r²SCAN+rVV10 predicts that ScFr3S3 (C2/m) has a Sc 3d PDOS per atom integrated over occupied states of 1.7, a S 3p PDOS per atom integrated over occupied states of 5.1 and a VBM-referenced center of mass of the occupied S 3p partial DOS of -0.88 eV. r2SCAN meta-GGA gives PdYAs2 (P4/nmm) an Y 4d PDOS per atom integrated over occupied states of 2.1, a Pd 4d PDOS per atom integrated over occupied states of 9.3, an occupied Pd 4d band center relative to the Fermi level of -3.39 eV, an As 4s PDOS per atom integrated over occupied states of 1.6, an occupied As 4s band center relative to the Fermi level of -11.15 eV and an As 4p PDOS per atom integrated over occupied states of 3.5. r2SCAN meta-GGA predicts that Au2Pd5La5 (C2/m) has an Au 5d PDOS per atom integrated over occupied states of 9.6 and an occupied Au 5d band center relative to the Fermi level of -5.13 eV. r2SCAN meta-GGA predicts that IrSrBN (P4/nmm) has an Ir 5d PDOS per atom integrated over occupied states of 8.0, an occupied Ir 5d band center relative to the Fermi level of -2.66 eV, a B 2p PDOS per atom integrated over occupied states of 2.1, an occupied B 2p band center relative to the Fermi level of -4.46 eV, a N 2p PDOS per atom integrated over occupied states of 4.4 and an occupied N 2p band center relative to the Fermi level of -2.61 eV. r²SCAN+U gives CrCoKF6 (P-1) a K 3p PDOS per atom integrated over occupied states of 6.0, a VBM-referenced center of mass of the occupied K 3p partial DOS of -12.63 eV, a Co 3d PDOS per atom integrated over occupied states of 7.1, a VBM-referenced center of mass of the occupied Co 3d partial DOS of -2.17 eV, a Cr 3d PDOS per atom integrated over occupied states of 3.8 and a VBM-referenced center of mass of the occupied Cr 3d partial DOS of -2.75 eV. r2SCAN meta-GGA gives InIrAm (P-62m) an Am 6d PDOS per atom integrated over occupied states of 2.1, an occupied Am 6d band center relative to the Fermi level of -2.94 eV, an Am 5f PDOS per atom integrated over occupied states of 6.6, an occupied Am 5f band center relative to the Fermi level of -0.63 eV, an Ir 5d PDOS per atom integrated over occupied states of 8.1 and an occupied Ir 5d band center relative to the Fermi level of -2.32 eV. r²SCAN+U gives PbCuO2Cl (Cmcm) an O 2p PDOS per atom integrated over occupied states of 4.9, a VBM-referenced center of mass of the occupied O 2p partial DOS of -3.08 eV, a Cl 3p PDOS per atom integrated over occupied states of 5.5 and a VBM-referenced center of mass of the occupied Cl 3p partial DOS of -1.86 eV. r2SCAN meta-GGA gives Zn2NiV (P4mm) a V 3d PDOS per atom integrated over occupied states of 4.1, an occupied V 3d band center relative to the Fermi level of -1.68 eV, a Ni 3d PDOS per atom integrated over occupied states of 8.9, an occupied Ni 3d band center relative to the Fermi level of -2.13 eV, a Zn 3d PDOS per atom integrated over occupied states of 10 and an occupied Zn 3d band center relative to the Fermi level of -7.70 eV. r²SCAN+rVV10 gives ordered In1.5Ga0.5Br3 (Cmc21) a Br 4p PDOS per atom integrated over occupied states of 5.3 and a VBM-referenced center of mass of the occupied Br 4p partial DOS of -2.64 eV. r2SCAN meta-GGA gives K2La(NO3)5·2H2O (Fdd2) a K 3p PDOS per atom integrated over occupied states of 6.0, a VBM-referenced center of mass of the occupied K 3p partial DOS of -10.96 eV, a La 5d PDOS per atom integrated over occupied states of 1.1, a VBM-referenced center of mass of the occupied La 5d partial DOS of -3.53 eV, a La 4f PDOS per atom integrated over occupied states of 0.2 and a VBM-referenced center of mass of the occupied La 4f partial DOS of -1.70 eV. r2SCAN meta-GGA predicts that InPt2Sc2 (Immm) has a Sc 3d PDOS per atom integrated over occupied states of 1.8, an occupied Sc 3d band center relative to the Fermi level of -2.49 eV, a Pt 5d PDOS per atom integrated over occupied states of 9.0, an occupied Pt 5d band center relative to the Fermi level of -3.93 eV, an In 5s PDOS per atom integrated over occupied states of 1.2 and an occupied In 5s band center relative to the Fermi level of -6.52 eV. r2SCAN meta-GGA gives PtGeSb (P21/c) a Sb 5s PDOS per atom integrated over occupied states of 1.7, an occupied Sb 5s band center relative to the Fermi level of -9.67 eV, a Sb 5p PDOS per atom integrated over occupied states of 3.2 and an occupied Sb 5p band center relative to the Fermi level of -3.58 eV.